orthorhombic Pca2₁ ZrO$_2$ (film constrained in plane to the (011) net of the polar phase, biaxially strained by -1%, in its own energetically favored orientation) was studied in r2SCAN+rVV10 (remark: not checked against measurements), where its shortest edge of the pseudocubic cell equals 5.063 Å, its middle edge of the pseudocubic cell equals 5.077 Å and its longest edge of the pseudocubic cell equals 5.218 Å. A surface Hf atom (bonded to 5 O, and to Cl of the adsorbate; 1.7 Å below the adsorbate-free surface's top heavy atom) beside reacted SiMe3Cl (split into C3H9Si (on O) and Cl (on Hf)) on bare amorphous HfO2 (coverage 0.84 per nm²) was studied in r2SCAN on r2SCAN+rVV10 geometries (remark: one small patch, and a learned potential made the glass; other products may be lower), where its Bader charge of Hf (ground state) equals 2.61 e and its Bader charge of Hf (with the core hole, counting its charge) equals 2.71 e. the reactant complex of the gas-phase protolysis Rh(CH2CHCHCH2)Cp + CH3C(O)OH → Rh(CH2CHCHCH2)(CH3C(O)O) + CpH (singlet) was studied in ωB97X-D3(BJ), where its H-C distance (bond that the reaction forms) equals 2.65 Å and its H-C Mayer bond order (bond that the reaction forms) equals 0.03. the V_N + 2H defect close to the Al$_2$O$_3$/GaN(0001) interface (4.1 Å inside GaN from interface 1, Al$_2$O$_3$/GaN on the (0001) Ga face) was studied in hybrid DFT (HSE06) (remark: one site in one model), where its net spin moment (charge state -1) equals 0.00 μB.